* PdPt2TeS4Se (space group P1, #1): r2SCAN+rVV10 (remark: doubtful: it includes the strain energy of another functional's geometry) Pt3TeS4Se–Pd3TeS4Se mixing energy (R3 endmembers as reference) 4.003 meV atom⁻¹